{"formula": "α-copper(II) orthovanadate", "case": "(001) facet, O-terminated, with O and Cu beneath", "xc": "r2SCAN meta-GGA", "moment within spheres of topmost atoms (Cu) [μB]": 0.61}
{"formula": "double perovskite strontium yttrium ruthenate", "case": "neutral Sr vacancy (V_Sr), strontium chemical potential at its upper limit", "xc": "r2SCAN meta-GGA", "formation energy [eV]": 8.21}